First-principles data

single Ga atom on S-deficient freestanding monolayer 1T-TiS$_{2}$, with a closest pair of S atoms removed from the top and bottom surfaces, at its adsorption site
functional: r²SCAN+rVV10
remark: this method missed its lab check
distance from the sheet's mid-plane: 3.17 Å

one Sr atom on suspended graphene containing a single C vacancy, at its adsorption site
functional: r²SCAN+rVV10
remark: this method missed its lab check
distance from the sheet's mid-plane: 2.18 Å

one Pt atom on free-standing graphene with a 21.8° tilt boundary of pentagons and heptagons, where it lands
functional: r²SCAN+rVV10
remark: this method missed its lab check
distance from the sheet's mid-plane: 2.07 Å

one W atom on free-standing monolayer 1H-WS2 with a vacancy of one W and all its six S neighbours, at its adsorption site
functional: r²SCAN+rVV10
remark: this method missed its lab check
distance from the sheet's mid-plane: 0.38 Å

K adatom on free-standing N-doped monovacancy graphene, with the 3 atoms around the C vacancy replaced by N, activated state for permeation through the membrane
functional: r²SCAN+rVV10
distance from the sheet's mid-plane: 0.16 Å
Bader effective charge of K, positive for electron loss: 0.79 e
atomic moment of potassium by Hirshfeld analysis: 0.10 μB
total magnetization: 2 μB
shortest K-C distance: 2.25 Å
shortest K-N distance: 2.27 Å

Fe adatom on free-standing h-BN monolayer containing a four-atom nanopore (one N and its three nearest neighbours) with O in place of its 6 rim atoms, activated state for permeation through the membrane
functional: r²SCAN+rVV10
distance from the sheet's mid-plane: 0.00 Å
Bader effective charge of Fe, positive for electron loss: 0.33 e
atomic moment of iron by Hirshfeld analysis: 3.60 μB
total magnetization: 4 μB
shortest Fe-O distance: 2.28 Å
ΔE$_{def}$(sheet): 0.06 eV

one Br atom on free-standing monolayer h-BN with a four-atom hole (one N and its three neighbours) whose 6 rim atoms are replaced by O, at a site away from the opening
functional: r²SCAN+rVV10
distance from the midplane of the sheet: 2.73 Å
in-plane distance from the defect centre: 4.96 Å
shortest guest–sheet Br–N distance: 2.70 Å

one Re atom on free-standing monolayer h-BN with a four-atom hole (one N and its three neighbours) whose 6 rim atoms are replaced by O, at the transition state for passing through
functional: r²SCAN+rVV10
distance from the sheet's mid-plane: 0.03 Å
Bader effective charge of Re, positive for electron loss: 0.19 e
atomic moment of rhenium by Hirshfeld analysis: 4.46 μB
total magnetization: 5 μB
shortest Re-O distance: 2.62 Å
shortest Re-B distance: 2.98 Å

defect-free freestanding 1H-WS$_{2}$ monolayer with one F atom on it, transition-state structure for through-plane transport
functional: r²SCAN+rVV10
distance from the midplane of the sheet: 1.48 Å
Bader net charge Q_F: -0.74 e
magnetic moment in the PAW sphere of F: 0.09 μB
shortest guest–sheet F–S distance: 2.22 Å
shortest guest–sheet F–W distance: 2.34 Å
max. atomic displacement (sheet): 0.40 Å

one Ti atom on a free-standing trigonal-prismatic (1H) NbS$_{2}$ monolayer lacking one S atom in the upper face and the S atom directly beneath it, activated state for permeation through the membrane
functional: rev-vdW-DF2
distance from the sheet's mid-plane: 1.38 Å
Bader effective charge of Ti, positive for electron loss: 1.05 e
atomic moment of titanium by Hirshfeld analysis: 0.38 μB
total magnetization: 0.55 μB
shortest Ti-S distance: 2.31 Å
shortest Ti-Nb distance: 2.77 Å

single Nb adatom on suspended graphene with a tetravacancy made by removing one C atom and its three neighbours, each of its 6 edge atoms terminated by one H, at the lowest-energy site
functional: r²SCAN+rVV10
remark: a lower state that displaces an atom of the sheet isn't counted
distance from the sheet's mid-plane: 0.45 Å
Bader effective charge of Nb, positive for electron loss: 1.07 e
atomic moment of niobium by Hirshfeld analysis: 2.58 μB
total magnetization: 3 μB
shortest Nb-C distance: 2.25 Å

one Li adatom on Stone-Wales-defective free-standing graphene, at its adsorption site
functional: r²SCAN+rVV10
remark: this method missed its lab check
distance from the sheet's mid-plane: 1.63 Å

single Ru atom on a freestanding hexagonal-phase SiO$_{2}$ bilayer, pristine, activated state for permeation through the membrane
functional: r²SCAN+rVV10
distance from the sheet's mid-plane: 1.58 Å
Bader effective charge of Ru, positive for electron loss: 0.11 e
atomic moment of ruthenium by Hirshfeld analysis: 1.90 μB
total magnetization: 2 μB
shortest Ru-O distance: 2.22 Å
shortest Ru-Si distance: 2.46 Å

one Y atom on free-standing monolayer 1H-MoS2 with three empty S columns about one ring, where it lands
functional: r²SCAN+rVV10
remark: this method missed its lab check
distance from the sheet's mid-plane: 2.11 Å

one Mo atom on a free-standing trigonal-prismatic (1H) MoTe$_{2}$ monolayer lacking one Te atom in the upper face and the Te atom directly beneath it, at its adsorption site
functional: r²SCAN+rVV10
remark: this method missed its lab check
distance from the sheet's mid-plane: 1.48 Å

one Pb atom on a free-standing trigonal-prismatic (1H) WS$_{2}$ monolayer lacking one S atom in the upper face and the S atom directly beneath it, activated state for permeation through the membrane
functional: r²SCAN+rVV10
distance from the sheet's mid-plane: 0.00 Å
Bader effective charge of Pb, positive for electron loss: -0.07 e
atomic moment of lead by Hirshfeld analysis: 0.00 μB
total magnetization: 0 μB
shortest Pb-W distance: 2.54 Å
ΔE$_{def}$(sheet): 6.38 eV

single Pb atom on free-standing graphene with a double vacancy in its 555-777 reconstruction, activated state for permeation through the membrane
functional: r²SCAN+rVV10
distance from the sheet's mid-plane: 0.06 Å
Bader effective charge of Pb, positive for electron loss: 1.23 e
atomic moment of lead by Hirshfeld analysis: 0.00 μB
total magnetization: 0 μB
shortest Pb-C distance: 2.00 Å
ΔE$_{def}$(sheet): 9.55 eV

Cr adatom on free-standing graphene with a divacancy having 4 edge C atoms substituted by O, at its adsorption site
functional: r²SCAN+rVV10
remark: this method missed its lab check
distance from the sheet's mid-plane: 1.18 Å

one Re atom on free-standing monolayer 1H-MoS2 with a 21.8° tilt boundary of pentagons and heptagons, with Mo-Mo bonds, where it lands
functional: r²SCAN+rVV10
remark: this method missed its lab check
distance from the sheet's mid-plane: 1.23 Å

one Y atom on free-standing monolayer graphene with a V2 defect singly H-terminated at all 4 rim sites, at its adsorption site
functional: r²SCAN+rVV10
remark: this method missed its lab check
distance from the sheet's mid-plane: 1.32 Å

single W adatom on a free-standing pristine 1T-HfSe$_{2}$ monolayer, at its adsorption site
functional: r²SCAN+rVV10
remark: this method missed its lab check
distance from the sheet's mid-plane: 2.14 Å

single Na atom on freestanding pristine monolayer MoTe$_{2}$ in the 1H phase, at its adsorption site
functional: r²SCAN+rVV10
remark: this method missed its lab check
distance from the sheet's mid-plane: 4.03 Å

lone cobalt (Co) atom on free-standing pristine monolayer h-BN, lattice stretched 2% in both in-plane directions, at its adsorption site
functional: r²SCAN+rVV10
remark: this method missed its lab check
distance from the sheet's mid-plane: 1.80 Å

Cu single atom + 2 V_S2 (adjacent columns) in free-standing 1H-MoS$_{2}$ monolayer, activated state for permeation through the membrane
functional: r²SCAN+rVV10
distance from the sheet's mid-plane: 0.00 Å
Bader effective charge of Cu, positive for electron loss: 0.06 e
atomic moment of copper by Hirshfeld analysis: 0.09 μB
total magnetization: 1 μB
shortest Cu-Mo distance: 2.26 Å
shortest Cu-S distance: 2.43 Å